Q: What does r2SCAN-L give for a neutral Ga interstitial in Hf2In4Ga (P4/mbm) (28-atom cell) (remark: doubtful)?
A: The real refractive index (589 nm) is 3.727.

Q: What does HSE06 give for Se₂O (C2) (remark: doubtful)?
A: The real refractive index (589 nm) is 3.697.